PBEsol run on α-cristobalite SiO2(101) with 4.9 single silanols per nm², band of the antisymmetric Si-O stretch of O bonded to two Si (one mode per cell) at the reacting site after the step O-H* + SiMe3(OMe) → O-SiMe2(OMe)* + CH4, 1.6 nm² cell (remark: not checked against measurements; the product may have lower forms; rough, from few k-points) finished: sum of the two in-plane components of the infrared intensity per cell = 130 km/mol
RPBE-D3//r2SCAN+rVV10 run on F2 adsorbed on bare monoclinic HfO2(001), coverage 0.95 per nm², reacted: split into 2 × F (on Hf), 1 F-F bond opened (remark: not checked against measurements; the surface is metastable, as it has a lower form) finished: reaction energy for chemisorption from the gas, with reaction at the surface (negative = exothermic) = -5.61 eV